DFT results

Crystal & Space group & System & Theory & Remark & Result & experiment \\
\hline
Bi$_{4}$Rh$_{3}$CoS$_{4}$ & R3 & - & GW (G0W0@r²SCAN) & - & calculated smallest valence-to-conduction band gap at the same k-point 1.276 eV & - \\
C$_{18}$H$_{14}$O$_{2}$S$_{2}$ & P$\bar{1}$ & - & HSE06+D3(BJ) & - & calculated smallest valence-to-conduction band gap at the same k-point 1.778 eV; directionally averaged hole effective mass (harmonic mean) 1.683 m0 & - \\
ZrS$_{3}$ & P2$_{1}$/m & +6.75% shear strain between [001] and [010] & rev-vdW-DF2 & - & calculated smallest valence-to-conduction band gap at the same k-point 1.158 eV & unstrained ZrS3 (ZrSe3 type, P21/m): smallest direct gap = 2.57 eV (single crystal, E perpendicular to b, optical absorption) \\
CuK$_{5}$As$_{2}$ & R$\bar{3}$m & - & hybrid DFT (HSE06) & - & calculated smallest valence-to-conduction band gap at the same k-point 1.445 eV & - \\
In$_{2}$Ba$_{3}$As$_{2}$P$_{2}$ & Cm & +0.75% biaxial strain in the (001) plane & hybrid DFT (HSE06) & - & calculated smallest valence-to-conduction band gap at the same k-point 1.065 eV; E$_{strained}$ − E$_{unstrained}$ 0.559 meV/atom; average in-plane stress (σ$_{xx}$ + σ$_{yy}$)/2 (tensile > 0) 0.499 GPa & - \\
Ti$_{4}$SrBa$_{5}$O$_{14}$ & Amm2 & - & DSH & - & calculated smallest valence-to-conduction band gap at the same k-point 4.445 eV & - \\
BiCuTe & C2/c & on the lattice of AuBiTe & DFT (r2SCAN) & doubtful: the gap is so narrow that the bands may be crossed or inverted & calculated smallest valence-to-conduction band gap at the same k-point 0.447 eV & - \\
SnLi$_{10}$P$_{2}$S$_{12}$ & P4$_{2}$mc & - & hybrid DFT (HSE06) & - & calculated smallest valence-to-conduction band gap at the same k-point 3.228 eV; directionally averaged hole effective mass (harmonic mean) 2.709 m0 & - \\